Simulation summary

At the PBE level, rhombohedral palladium aluminum germanide (Pd4Al3Ge) in R3, no. 146 shows a calculated band gap of 0.00 eV.
According to HSE06@PBE, a neutral Al-on-In antisite in Al3InSb4 in P-43m (32-atom cell) has a calculated widest gap near the Fermi level of 1.538 eV and a calculated gap between filled and empty levels of 1.538 eV.